Compound  Space group  Case  Functional  Remark  Electron affinity χ [eV]
orthorhombic Pr3NS3  Pnma  (100) surface plane, outermost layer S, subsurface Pr, from the bulk band edges  r²SCAN  4f levels left out  3.43
orthorhombic sodium platinum selenide Na2PtSe2  Cmc2_1  (010) surface plane, outermost layer Se, subsurface Na, from the bulk band edges  HSE  -  3.47
Ba2Sb3  P21/c  (010) surface, ending in Sb over Sb (out of BaSb), Ba (out of BaSb) and Sb, from the bulk band edges  r²SCAN+rVV10  -  3.14
Zn2P2Se6  R-3  (0001) surface, ending in 3 Se over P, from the bulk band edges  HSE  -  3.91
SrMo3O6(PO4)2  P21/m  (100) surface, ending in Sr over O, from the bulk band edges  r²SCAN+U  -  2.65
rhombohedral ZnGaAsS  R3m  (11-20) surface plane, outermost layer ZnGaAsS, subsurface ZnGaAsS, from the bulk band edges  HSE  -  3.61
rhombohedral strontium calcium antimonide SrCa8Sb6  R-3  (0001) surface plane, outermost layer 3 Ca, subsurface 3 Sb, from the bulk band edges  r²SCAN+rVV10  -  1.77
monoclinic CuTh2(PO4)3  C2/c  (100) surface plane, outermost layer half a plane of O, subsurface P, from the bulk band edges  r²SCAN  -  2.32